DFT results

r2SCAN run on Sc5O (C2/c), (100) surface finished: work function = 2.93 eV
r2SCAN run on MgAuIn (P-62m, hexagonal), (30-32) surface finished: work function = 3.96 eV
r2SCAN+rVV10 run on Ta5W (C2/m, monoclinic), (100) surface finished: work function = 3.96 eV
r2SCAN+rVV10 run on Na2PdP (Cmcm, orthorhombic), (100) surface finished: work function = 2.42 eV